Computed values

NaCuIn2Se4 (Fmm2) | Hartree-Fock | optical transition energy (median) 12.54 eV
CdGeP2 chalcopyrite, +2.4% (110) biaxial strain, out-of-plane dimension fixed | LDA | optical transition energy (median) 3.134 eV